Relaxed structures from a DFT study of these cases:
- an N dangling bond (backed by two Si) with added F near the interface of Si3N4 on the polar faces of GaN
- an N dangling bond (backed by two Si) near the interface of Si3N4 on the polar faces of GaN

They can include metastable forms and reference structures, such as a clean host or a free molecule. Learned potentials proposed many of the starting structures, and made any amorphous part.

A periodic cell (FGa75H20N146Si50, charge -1, net moment 1 μB), relaxed in r2SCAN:
292
Lattice="11.4786 0 0 -0.4415 11.4701 0 -0.2932 -0.2245 23.9293" pbc="T T T"
H 7.252 10.304 0.019
N 10.163 1.241 0.441
N 0.034 6.637 0.546
N 9.184 4.413 0.688
N 1.691 0.439 0.834
N 6.995 1.973 0.791
N 3.84 2.721 0.842
N 0.764 3.574 0.838
N 6.133 4.988 0.77
N 2.174 8.863 0.823
N 10.543 9.642 0.776
N 4.305 11.099 0.781
N 3.064 5.782 0.858
N 8.305 7.362 0.925
N 5.268 8.085 0.889
N 7.421 10.412 1.007
Ga 8.74 2.505 1.251
Ga 10.137 7.847 1.346
Ga 9.237 10.979 1.312
Ga 6.533 0.281 1.445
Ga 0.408 1.685 1.355
Ga 5.695 3.176 1.41
Ga 10.952 4.882 1.419
Ga 4.755 6.27 1.418
Ga 1.79 7.035 1.359
Ga 0.847 10.188 1.38
Ga 3.377 0.907 1.455
Ga 2.587 4.095 1.466
Ga 7.847 5.567 1.462
Ga 3.922 9.345 1.491
Ga 7.001 8.622 1.555
N 0.364 1.745 3.328
N 8.801 2.508 3.264
N 10.973 4.834 3.335
N 1.703 7.094 3.34
N 10.111 7.849 3.304
N 9.228 10.942 3.289
N 6.54 0.201 3.395
N 3.484 0.951 3.402
N 5.662 3.263 3.368
N 2.579 4.008 3.406
N 7.879 5.553 3.378
N 4.823 6.323 3.384
N 3.92 9.369 3.407
N 0.824 10.126 3.351
N 7.007 8.618 3.456
Ga 1.691 0.454 3.984
Ga 10.1 1.241 3.986
Ga 7.019 1.998 3.965
Ga 3.91 2.737 4.029
Ga 0.811 3.512 3.996
Ga 9.216 4.27 3.98
Ga 6.107 5.033 4.024
Ga 3.032 5.814 3.986
Ga -0.041 6.605 4.006
Ga 8.354 7.339 4.013
Ga 2.132 8.865 4.017
Ga 10.539 9.65 3.969
Ga 7.463 10.431 4.004
Ga 5.238 8.089 4.064
Ga 4.354 11.161 4.061
N 1.703 0.461 5.948
N 10.105 1.227 5.943
N 7.018 1.984 5.931
N 0.823 3.511 5.946
N 9.222 4.274 5.924
N 3.035 5.813 5.944
N -0.048 6.579 5.942
N 8.343 7.342 5.946
N 10.54 9.644 5.922
N 7.464 10.415 5.948
N 3.915 2.743 5.974
N 6.122 5.033 5.961
N 5.24 8.101 5.995
N 2.147 8.874 5.958
N 4.358 11.16 6.001
Ga 6.577 0.204 6.617
Ga 3.46 0.965 6.626
Ga 0.392 1.73 6.62
Ga 8.775 2.491 6.589
Ga 5.686 3.242 6.599
Ga 2.593 4.029 6.594
Ga 10.987 4.79 6.58
Ga 7.893 5.551 6.566
Ga 4.797 6.306 6.609
Ga 1.722 7.091 6.599
Ga 10.111 7.864 6.576
Ga 7.018 8.632 6.591
Ga 3.904 9.373 6.626
Ga 0.827 10.152 6.607
Ga 9.226 10.913 6.601
N 8.772 2.491 8.533
N 5.682 3.233 8.545
N 2.604 4.03 8.542
N 10.998 4.786 8.52
N 7.89 5.554 8.498
N 1.728 7.096 8.537
N 10.114 7.862 8.5
N 7.017 8.639 8.531
N 9.237 10.908 8.542
N 6.577 0.184 8.574
N 3.467 0.965 8.576
N 0.408 1.729 8.585
N 4.806 6.298 8.551
N 3.902 9.359 8.561
N 0.842 10.151 8.556
Ga 9.219 4.291 9.137
Ga -0.044 6.589 9.137
Ga 8.345 7.346 9.119
Ga 10.101 1.217 9.195
Ga 7.01 1.973 9.203
Ga 3.91 2.752 9.22
Ga 0.854 3.53 9.206
Ga 6.14 5.016 9.164
Ga 3.028 5.811 9.206
Ga 5.253 8.095 9.159
Ga 10.562 9.636 9.214
Ga 7.495 10.403 9.244
Ga 4.344 11.141 9.194
Ga 1.723 0.435 9.277
Ga 2.136 8.872 9.253
N 8.339 7.356 11.03
N 10.096 1.259 11.126
N 9.211 4.324 11.06
N 6.148 4.985 11.11
N 3.023 5.821 11.148
N -0.042 6.595 11.054
N 5.263 8.069 11.091
N 10.579 9.616 11.129
N 4.317 11.1 11.127
N 7.007 1.958 11.162
N 3.908 2.762 11.171
N 0.866 3.562 11.171
N 2.126 8.871 11.208
N 7.538 10.415 11.214
N 1.737 0.449 11.262
Ga 6.541 0.14 11.748
Ga 0.387 1.753 11.732
Ga 8.789 2.543 11.724
Ga 10.977 4.841 11.665
Ga 7.881 5.612 11.72
Ga 4.815 6.267 11.707
Ga 10.102 7.861 11.692
Ga 7.033 8.614 11.714
Ga 5.681 3.216 11.779
Ga 1.678 7.075 11.816
Ga 3.92 9.293 11.764
Ga 3.514 0.963 11.861
Ga 2.612 4.064 11.913
Ga 9.383 10.983 11.976
Ga 0.799 10.155 12.072
H 10.804 11.085 13.007
H 3.8 1.145 13.455
F 0.202 2.086 13.484
N 6.081 0.003 13.567
N 8.841 2.956 13.576
N 10.803 5.14 13.611
N 8.089 5.78 13.635
N 5.006 6.1 13.606
N 10.013 7.789 13.606
N 6.986 8.272 13.6
N 1.409 7.107 13.747
N 2.933 4.261 13.8
N 4.061 8.672 13.759
N 5.559 3.148 13.852
N 8.949 0.042 14.042
H -0.029 4.449 14.017
N 1.581 9.796 13.992
H 6.535 3.377 14.082
Si 9.128 4.557 14.096
Si 8.411 7.421 14.143
H 4.261 9.611 14.139
Si 5.498 7.606 14.2
Si -0.21 6.805 14.264
Si 4.546 4.646 14.351
Si 2.38 8.327 14.492
H 9.271 11.014 14.541
Si 5.536 1.334 14.573
Si 6.912 11.207 14.672
Si 8.77 1.725 14.75
Si 0.874 10.606 15.243
N 7.171 1.407 15.329
Si 2.18 3.858 15.265
N 0.554 3.445 15.419
N 1.522 0.812 15.507
N 10.656 10.675 15.693
N 3.389 2.716 15.849
N 9.155 4.349 15.774
N 4.622 0.429 15.922
N 5.689 7.639 15.918
N 8.474 7.878 15.853
N 6.551 10.168 15.949
N 10.039 1.859 15.951
N -0.395 6.785 16.02
N 4.699 4.827 16.087
Si -0.105 0.856 16.241
Si 10.538 3.469 16.244
N 2.795 8.03 16.189
Si 3.009 1.159 16.294
H 9.001 5.163 16.353
N 1.945 5.253 16.4
Si 7.032 8.589 16.442
Si 9.808 7.605 16.899
Si 4.369 7.921 16.913
N 1.28 10.046 16.906
Si 5.243 10.854 16.933
H 6.396 2.034 17.047
Si 4.54 3.336 16.985
Si 3.443 5.386 17.204
Si 0.484 5.745 17.157
Si -0.372 10.242 17.304
Si 2.493 9.167 17.602
N 4.235 9.564 17.556
N 5.693 2.353 17.727
N 11.012 4.247 17.668
N 2.58 1.354 17.943
H 6.798 6.054 17.855
N 10.31 8.939 17.943
N -0.151 0.359 18.004
N 9.382 6.469 18.101
N 4.064 6.686 18.111
N 6.848 0.116 18.183
N 3.494 3.996 18.201
N 7.088 8.765 18.16
H 1.988 0.635 18.33
N 0.599 6.746 18.597
H 8.731 2.156 18.664
Si 7.92 6.01 18.805
Si 2.659 2.735 18.941
Si 7.372 10.362 18.881
Si 10.038 3.901 19.099
Si 5.921 1.277 19.152
N 9.616 2.22 19.163
N 2.098 8.851 19.346
Si 10.357 0.701 19.417
N 8.341 4.446 19.356
Si 10.558 6.526 19.377
N 8.977 10.682 19.509
Si 10.112 9.309 19.643
Si 6.497 8.133 19.725
Si 4.269 6.282 19.831
Si 1.598 7.273 19.947
N 4.973 -0.053 19.959
N 1.28 3.038 19.967
N 3.785 2.317 20.146
N 10.913 4.999 20.11
N 5.419 4.91 20.181
N 2.558 5.865 20.283
N 7.492 6.872 20.264
N 9.898 7.786 20.327
N 4.889 7.93 20.279
N 6.637 9.761 20.322
N 6.387 2.484 20.374
Si 7.099 4.051 20.446
N 2.137 0.324 20.52
Si 1.117 4.664 20.62
N -0.031 9.898 20.608
Si 1.713 10.069 20.588
Si 3.769 0.751 20.801
Si 4.884 3.374 20.763
Si 4.777 9.746 20.805
N 10.985 0.944 21.142
Si 1.125 1.606 21.057
H -0.391 10.714 21.12
Si 8.692 7.388 21.477
H 0.162 8.242 21.533
N 0.702 7.378 21.575
N 3.135 9.882 21.682
Si 7.257 10.106 21.918
N 8.359 0.298 22.151
N 7.359 4.309 22.184
N 0.774 4.839 22.332
N 8.204 8.762 22.33
N 4.514 3.644 22.424
N 9.54 6.04 22.375
N 5.528 10.155 22.407
H 7.56 0.835 22.509
N 4.076 0.945 22.479
Si 9.802 1.268 22.498
N 1.673 2.309 22.541
N 10.119 3.045 22.523
H 5.492 6.128 22.574
Si -0.166 6.246 22.653
Si 8.966 4.407 22.842
Si 3.426 2.412 23.05
Si 0.38 3.361 23.047
Si 5.784 4.729 22.951
Si 4.049 10.834 22.961
H 1.941 8.638 23.731
H 10.176 9.401 23.684
H 7.958 7.287 23.844
H 5.011 7.913 23.799

A periodic cell (FGa75H20N146Si50, charge +1, net moment 1 μB), relaxed in r2SCAN:
292
Lattice="11.4786 0 0 -0.4415 11.4701 0 -0.2932 -0.2245 23.9293" pbc="T T T"
H 7.215 10.314 0.024
N 10.148 1.244 0.444
N 0.021 6.641 0.549
N 9.173 4.417 0.691
N 1.673 0.444 0.841
N 6.98 1.98 0.795
N 3.827 2.726 0.847
N 0.75 3.577 0.842
N 6.12 4.995 0.774
N 2.155 8.869 0.83
N 10.526 9.647 0.78
N 4.291 11.103 0.788
N 3.045 5.789 0.864
N 8.291 7.367 0.927
N 5.251 8.09 0.892
N 7.402 10.416 1.01
Ga 8.724 2.512 1.249
Ga 10.121 7.852 1.345
Ga 9.218 10.983 1.308
Ga 6.517 0.288 1.447
Ga 0.39 1.69 1.358
Ga 5.68 3.184 1.41
Ga 10.939 4.887 1.422
Ga 4.739 6.275 1.416
Ga 1.773 7.042 1.365
Ga 0.828 10.194 1.38
Ga 3.359 0.913 1.456
Ga 2.571 4.099 1.465
Ga 7.834 5.573 1.463
Ga 3.904 9.349 1.49
Ga 6.984 8.626 1.555
N 0.34 1.755 3.336
N 8.78 2.519 3.267
N 10.952 4.846 3.34
N 10.09 7.858 3.308
N 9.204 10.95 3.29
N 6.518 0.211 3.398
N 3.458 0.961 3.406
N 5.639 3.274 3.369
N 2.555 4.016 3.407
N 7.86 5.562 3.382
N 4.799 6.329 3.386
N 1.679 7.101 3.351
N 3.895 9.375 3.41
N 0.8 10.135 3.358
N 6.986 8.624 3.459
Ga 1.665 0.463 3.977
Ga 10.073 1.25 3.979
Ga 6.996 2.01 3.953
Ga 3.886 2.749 4.021
Ga 0.788 3.524 3.99
Ga 9.196 4.281 3.977
Ga 6.087 5.043 4.017
Ga 3.01 5.819 3.979
Ga -0.067 6.615 4.009
Ga 8.335 7.348 4.011
Ga 2.107 8.873 4.013
Ga 10.513 9.658 3.962
Ga 7.439 10.439 3.994
Ga 4.33 11.169 4.046
Ga 5.215 8.094 4.053
N 10.07 1.238 5.945
N 6.987 2.001 5.926
N 0.793 3.528 5.949
N 9.198 4.291 5.931
N 3.006 5.817 5.948
N 10.507 9.657 5.927
N 7.432 10.425 5.948
N 1.669 0.471 5.956
N 3.885 2.76 5.973
N 6.098 5.046 5.962
N -0.082 6.595 5.959
N 8.324 7.356 5.954
N 5.211 8.105 5.99
N 2.115 8.885 5.966
N 4.328 11.17 5.991
Ga 6.544 0.222 6.586
Ga 3.436 0.98 6.596
Ga 0.355 1.751 6.596
Ga 8.74 2.51 6.571
Ga 5.656 3.258 6.585
Ga 2.56 4.037 6.592
Ga 10.961 4.803 6.582
Ga 7.866 5.566 6.558
Ga 4.767 6.31 6.595
Ga 1.695 7.094 6.583
Ga 10.084 7.885 6.585
Ga 6.988 8.638 6.568
Ga 3.881 9.383 6.597
Ga 0.789 10.159 6.592
Ga 9.191 10.924 6.584
N 8.731 2.519 8.526
N 5.647 3.251 8.542
N 10.974 4.808 8.541
N 7.86 5.578 8.499
N 4.769 6.298 8.549
N 1.7 7.096 8.533
N 10.088 7.906 8.54
N 6.981 8.64 8.517
N 3.88 9.368 8.544
N 9.183 10.923 8.546
N 6.531 0.209 8.553
N 3.439 0.984 8.554
N 0.357 1.753 8.574
N 2.559 4.033 8.561
N 0.792 10.154 8.574
Ga 9.187 4.317 9.122
Ga -0.071 6.613 9.136
Ga 8.313 7.363 9.115
Ga 5.223 8.089 9.128
Ga 1.689 0.469 9.19
Ga 10.048 1.242 9.154
Ga 6.972 1.993 9.179
Ga 3.882 2.766 9.205
Ga 0.813 3.536 9.222
Ga 6.112 5.028 9.154
Ga 2.997 5.813 9.201
Ga 2.123 8.867 9.18
Ga 10.502 9.685 9.226
Ga 7.419 10.411 9.183
Ga 4.307 11.156 9.156
N 9.188 4.359 11.05
N 8.329 7.386 11.034
N 10.02 1.26 11.094
N 6.127 4.993 11.113
N -0.069 6.647 11.065
N 5.235 8.05 11.072
N 4.263 11.107 11.1
N 1.692 0.465 11.169
N 6.973 1.973 11.153
N 3.877 2.767 11.17
N 2.982 5.82 11.159
N 2.128 8.86 11.166
N 7.406 10.409 11.159
N 0.81 3.537 11.25
N 10.496 9.749 11.274
Ga 6.456 0.174 11.721
Ga 0.315 1.719 11.704
Ga 8.75 2.587 11.686
Ga 10.944 4.88 11.666
Ga 7.858 5.633 11.719
Ga 4.784 6.257 11.707
Ga 10.071 7.898 11.728
Ga 6.989 8.598 11.701
Ga 3.932 9.292 11.712
Ga 0.845 10.155 11.748
Ga 3.457 0.975 11.82
Ga 5.651 3.225 11.77
Ga 1.657 7.079 11.819
Ga 2.59 4.06 11.931
Ga 9.1 11.033 11.87
H 3.534 0.991 13.401
F 0.054 1.152 13.405
N 8.942 2.955 13.539
N 6.082 0.028 13.565
N 10.819 5.189 13.611
N 8.097 5.781 13.634
N 5.006 6.093 13.607
N 10.008 7.822 13.629
N 6.991 8.279 13.593
N 4.092 8.669 13.748
N 2.938 4.269 13.806
N 1.387 7.221 13.754
N 9.013 -0.018 13.916
N 5.573 3.126 13.883
H 2.483 10.604 13.873
H -0.011 4.493 14.019
N 1.745 9.904 14.03
H 6.548 3.391 14.074
Si 9.155 4.568 14.09
H 4.347 9.596 14.128
Si 8.411 7.423 14.155
Si 5.522 7.587 14.205
Si -0.218 6.839 14.288
Si 4.548 4.644 14.37
H 9.331 10.965 14.443
Si 2.473 8.289 14.527
Si 5.661 1.357 14.633
Si 6.958 11.166 14.62
Si 8.867 1.704 14.684
N 7.296 1.37 15.293
N 0.548 3.423 15.31
Si 2.183 3.85 15.269
Si 0.903 10.622 15.332
N 1.574 0.809 15.552
N 10.694 10.653 15.679
N 9.178 4.325 15.759
N 4.68 0.46 15.922
N 10.094 1.836 15.913
N 3.404 2.734 15.857
N 5.707 7.641 15.916
N 8.477 7.869 15.858
N 6.588 10.17 15.93
N -0.392 6.793 16.03
N 4.702 4.848 16.096
Si 10.573 3.457 16.223
N 2.826 8.011 16.2
Si -0.075 0.84 16.268
Si 3.063 1.183 16.325
H 9.006 5.119 16.362
N 1.934 5.251 16.383
Si 7.047 8.589 16.453
Si 9.802 7.591 16.914
Si 4.401 7.915 16.932
N 1.281 9.994 16.925
Si 5.286 10.86 16.941
Si 4.553 3.363 17.003
H 6.45 2.088 17.097
Si 3.429 5.397 17.208
Si 0.483 5.742 17.167
Si -0.379 10.215 17.322
N 4.25 9.572 17.536
Si 2.519 9.151 17.641
N 5.705 2.376 17.737
N 11.034 4.229 17.651
H 6.805 6.047 17.852
N -0.145 0.34 17.998
N 2.614 1.353 17.958
N 10.29 8.928 17.95
N 9.388 6.447 18.103
N 4.061 6.69 18.12
N 6.854 0.124 18.184
N 3.487 4.007 18.203
N 7.083 8.772 18.162
H 2.052 0.618 18.36
N 0.604 6.747 18.599
H 8.716 2.146 18.695
Si 7.92 5.998 18.811
Si 7.374 10.365 18.895
Si 2.672 2.739 18.957
N 9.631 2.211 19.133
Si 10.041 3.893 19.089
Si 5.913 1.279 19.172
Si 10.36 0.696 19.427
N 8.345 4.434 19.356
Si 10.562 6.518 19.386
N 2.111 8.844 19.358
N 8.981 10.681 19.508
Si 6.5 8.13 19.736
Si 10.106 9.302 19.66
Si 4.276 6.274 19.847
N 4.973 -0.062 19.96
N 1.293 3.033 19.973
Si 1.601 7.265 19.962
N 3.815 2.307 20.135
N 10.924 4.986 20.098
N 5.424 4.902 20.18
N 2.563 5.859 20.288
N 7.494 6.867 20.262
N 9.896 7.777 20.331
N 4.891 7.927 20.282
N 6.639 9.759 20.328
N 6.401 2.476 20.388
N 2.139 0.324 20.518
Si 7.107 4.045 20.457
Si 1.124 4.656 20.63
N -0.029 9.896 20.604
Si 1.716 10.069 20.601
Si 3.773 0.745 20.808
Si 4.895 3.37 20.778
Si 4.778 9.741 20.819
N 10.985 0.942 21.14
Si 1.125 1.602 21.066
H -0.389 10.713 21.117
Si 8.691 7.38 21.485
H 0.161 8.238 21.533
N 0.701 7.373 21.574
N 3.135 9.883 21.688
Si 7.258 10.104 21.929
N 8.356 0.296 22.146
N 7.354 4.314 22.189
N 0.769 4.836 22.335
N 8.205 8.758 22.329
N 4.509 3.646 22.429
N 9.541 6.033 22.371
N 5.526 10.156 22.414
H 7.554 0.838 22.49
N 4.073 0.948 22.482
Si 9.794 1.268 22.506
N 1.668 2.308 22.546
N 10.112 3.043 22.522
H 5.484 6.132 22.572
Si -0.169 6.244 22.661
Si 8.96 4.405 22.847
Si 5.777 4.736 22.957
Si 4.046 10.837 22.971
Si 3.42 2.414 23.057
Si 0.371 3.358 23.051
H 1.921 8.64 23.737
H 10.16 9.405 23.688
H 7.941 7.293 23.845
H 4.994 7.917 23.802

A periodic cell (FGa75H20N146Si50, charge +1, net moment 1 μB), relaxed in r2SCAN:
292
Lattice="11.4786 0 0 -0.4415 11.4701 0 -0.2932 -0.2245 23.9293" pbc="T T T"
H 7.239 10.291 0.018
N 10.163 1.233 0.44
N 0.034 6.631 0.546
N 9.185 4.407 0.689
N 6.992 1.966 0.788
N 3.84 2.716 0.841
N 0.761 3.57 0.838
N 6.133 4.983 0.769
N 2.171 8.856 0.818
N 10.538 9.634 0.771
N 4.303 11.092 0.781
N 1.685 0.442 0.898
N 3.055 5.776 0.911
N 8.302 7.354 0.923
N 5.265 8.078 0.886
N 7.418 10.402 1.005
Ga 8.734 2.501 1.252
Ga 10.128 7.839 1.347
Ga 9.23 10.971 1.311
Ga 6.536 0.274 1.446
Ga 0.378 1.699 1.369
Ga 5.698 3.172 1.412
Ga 10.947 4.879 1.425
Ga 4.774 6.267 1.421
Ga 1.766 7.042 1.375
Ga 0.835 10.162 1.379
Ga 3.401 0.907 1.465
Ga 2.575 4.063 1.476
Ga 7.849 5.561 1.465
Ga 3.921 9.338 1.489
Ga 7 8.614 1.558
N 0.355 1.737 3.335
N 8.796 2.501 3.265
N 10.967 4.828 3.34
N 1.693 7.083 3.347
N 10.106 7.84 3.305
N 0.817 10.119 3.345
N 9.22 10.932 3.288
N 6.534 0.192 3.394
N 3.474 0.944 3.404
N 5.654 3.256 3.367
N 2.569 4 3.407
N 7.874 5.545 3.381
N 4.81 6.311 3.381
N 3.91 9.358 3.404
N 7.001 8.606 3.459
Ga 1.681 0.445 3.99
Ga 10.086 1.229 3.99
Ga 7.012 1.99 3.961
Ga 3.904 2.732 4.032
Ga 0.799 3.507 4.004
Ga 9.209 4.263 3.985
Ga 6.103 5.023 4.024
Ga 3.023 5.802 3.995
Ga -0.056 6.596 4.021
Ga 8.351 7.33 4.019
Ga 2.126 8.857 4.019
Ga 10.527 9.64 3.969
Ga 7.455 10.421 4.003
Ga 5.23 8.079 4.059
Ga 4.349 11.149 4.054
N 10.09 1.213 5.947
N 7.003 1.978 5.926
N 9.215 4.267 5.932
N 10.529 9.634 5.923
N 1.688 0.445 5.953
N 3.9 2.736 5.975
N 0.808 3.499 5.951
N 6.113 5.024 5.961
N 3.02 5.792 5.952
N -0.065 6.57 5.963
N 8.343 7.335 5.956
N 5.225 8.083 5.989
N 2.131 8.861 5.961
N 7.452 10.403 5.95
N 4.345 11.146 5.991
Ga 6.562 0.198 6.597
Ga 3.451 0.954 6.612
Ga 0.377 1.719 6.618
Ga 8.759 2.485 6.58
Ga 5.673 3.234 6.594
Ga 2.572 4.01 6.61
Ga 10.98 4.775 6.598
Ga 7.884 5.544 6.566
Ga 4.782 6.288 6.606
Ga 1.711 7.074 6.599
Ga 10.103 7.866 6.602
Ga 7.003 8.615 6.577
Ga 3.894 9.359 6.611
Ga 0.808 10.135 6.611
Ga 9.215 10.897 6.601
N 8.752 2.489 8.525
N 5.664 3.226 8.543
N 7.878 5.553 8.501
N 1.716 7.069 8.539
N 10.111 7.886 8.55
N 6.994 8.613 8.519
N 3.89 9.341 8.548
N 6.551 0.18 8.555
N 3.458 0.954 8.558
N 0.386 1.704 8.583
N 2.567 3.998 8.569
N 10.995 4.767 8.55
N 4.782 6.272 8.552
N 0.818 10.124 8.573
N 9.214 10.889 8.555
Ga 9.203 4.287 9.128
Ga -0.055 6.58 9.145
Ga 8.334 7.343 9.12
Ga 5.232 8.068 9.141
Ga 1.72 0.418 9.246
Ga 10.074 1.212 9.171
Ga 6.992 1.965 9.184
Ga 3.896 2.734 9.215
Ga 6.127 5.005 9.158
Ga 3.007 5.779 9.207
Ga 2.132 8.842 9.222
Ga 7.446 10.383 9.187
Ga 4.323 11.126 9.171
Ga 0.825 3.477 9.259
Ga 10.547 9.666 9.276
N 8.345 7.366 11.035
N 10.029 1.23 11.095
N 9.194 4.329 11.052
N 6.14 4.972 11.112
N -0.06 6.601 11.067
N 5.243 8.027 11.078
N 4.291 11.072 11.106
N 1.758 0.386 11.197
N 6.987 1.948 11.153
N 3.896 2.739 11.174
N 2.996 5.767 11.16
N 2.144 8.808 11.18
N 7.434 10.379 11.156
N 0.81 3.448 11.277
N 10.557 9.726 11.303
Ga 6.483 0.139 11.712
Ga 8.767 2.553 11.689
Ga 10.96 4.827 11.661
Ga 7.872 5.614 11.711
Ga 4.793 6.234 11.703
Ga 10.094 7.883 11.725
Ga 6.998 8.576 11.699
Ga 3.929 9.267 11.742
Ga 3.495 0.936 11.848
Ga 0.336 1.574 11.833
Ga 5.667 3.203 11.765
Ga 1.672 7.032 11.819
Ga 2.59 4.008 11.922
Ga 9.138 10.992 11.866
Ga 0.927 10.098 11.998
H 0.106 0.806 13.2
H 3.727 1.091 13.43
N 6.108 -0.01 13.548
N 8.916 2.948 13.548
N 10.781 5.203 13.601
N 8.08 5.777 13.631
N 5.013 6.096 13.606
N 9.995 7.823 13.628
N 6.981 8.282 13.595
N 4.057 8.672 13.745
N 2.964 4.267 13.823
N 1.405 7.11 13.751
N 9.025 -0.015 13.931
N 5.584 3.124 13.876
H 0.001 4.581 13.995
N 1.563 9.802 13.957
F 0.385 2.718 14.06
H 6.564 3.366 14.073
Si 9.134 4.564 14.085
Si 8.4 7.421 14.148
H 4.262 9.613 14.117
Si 5.495 7.612 14.197
Si -0.225 6.842 14.27
Si 4.592 4.643 14.369
Si 2.384 8.332 14.486
H 9.336 10.967 14.47
Si 5.624 1.319 14.58
Si 6.966 11.156 14.617
Si 8.838 1.7 14.698
Si 0.893 10.611 15.237
N 7.266 1.358 15.287
N 0.566 3.48 15.288
Si 2.223 3.936 15.318
N 1.539 0.816 15.513
N 10.672 10.668 15.674
N 9.155 4.338 15.763
N 4.667 0.467 15.906
N 10.095 1.854 15.907
N 3.381 2.75 15.874
N 5.694 7.643 15.91
N 8.471 7.855 15.859
N 6.591 10.165 15.932
N -0.386 6.791 16.021
N 4.723 4.834 16.101
Si 10.538 3.472 16.232
N 2.807 8.036 16.178
Si -0.089 0.828 16.268
Si 3.035 1.172 16.281
H 8.998 5.151 16.346
N 1.968 5.265 16.439
Si 7.04 8.58 16.447
Si 9.807 7.593 16.904
Si 4.38 7.933 16.908
N 1.288 10.032 16.886
Si 5.28 10.865 16.921
Si 4.572 3.346 17.002
H 6.444 2.05 17.068
Si 3.473 5.4 17.233
Si 0.498 5.768 17.165
Si -0.362 10.214 17.291
N 4.248 9.584 17.529
N 11.065 4.226 17.637
Si 2.508 9.174 17.599
N 5.723 2.358 17.728
H 6.819 6.041 17.849
N 2.608 1.356 17.932
N 10.309 8.928 17.938
N -0.136 0.335 17.999
N 9.403 6.445 18.101
N 4.086 6.705 18.118
N 6.864 0.117 18.176
N 3.522 3.998 18.212
N 7.09 8.762 18.16
H 2.016 0.632 18.313
N 0.61 6.755 18.6
H 8.726 2.153 18.705
Si 7.935 5.997 18.806
Si 2.684 2.728 18.948
Si 7.382 10.358 18.882
N 9.648 2.213 19.132
Si 10.064 3.893 19.084
Si 5.932 1.27 19.162
N 2.116 8.853 19.337
Si 10.369 0.689 19.415
N 8.364 4.434 19.356
Si 10.572 6.521 19.385
N 8.988 10.676 19.503
Si 10.12 9.303 19.644
Si 6.511 8.128 19.729
Si 4.29 6.286 19.843
Si 1.614 7.275 19.948
N 4.99 -0.063 19.959
N 1.307 3.033 19.973
N 3.817 2.302 20.136
N 10.942 4.987 20.095
N 5.435 4.905 20.181
N 2.575 5.864 20.278
N 7.505 6.864 20.26
N 9.907 7.78 20.327
N 4.904 7.929 20.289
N 6.651 9.758 20.323
N 6.408 2.478 20.377
Si 7.12 4.044 20.449
N 2.15 0.323 20.508
Si 1.141 4.66 20.622
N -0.018 9.892 20.599
Si 1.725 10.067 20.581
Si 3.783 0.739 20.801
Si 4.902 3.369 20.765
Si 4.791 9.739 20.809
N 10.994 0.938 21.136
Si 1.134 1.596 21.055
H -0.38 10.705 21.116
Si 8.702 7.38 21.479
H 0.173 8.236 21.531
N 0.714 7.371 21.571
N 3.144 9.881 21.678
Si 7.269 10.101 21.922
N 8.366 0.294 22.147
N 7.366 4.307 22.185
N 0.792 4.831 22.335
N 8.216 8.755 22.331
N 4.516 3.642 22.423
N 9.554 6.03 22.368
N 5.538 10.149 22.41
H 7.566 0.831 22.503
N 4.081 0.939 22.48
Si 9.806 1.262 22.496
N 10.126 3.039 22.521
N 1.672 2.288 22.55
H 5.493 6.124 22.574
Si -0.157 6.24 22.653
Si 8.973 4.402 22.844
Si 5.791 4.726 22.949
Si 3.434 2.405 23.049
Si 0.379 3.351 23.045
Si 4.059 10.827 22.96
H 1.936 8.622 23.725
H 10.16 9.387 23.68
H 7.952 7.281 23.841
H 5.015 7.908 23.796
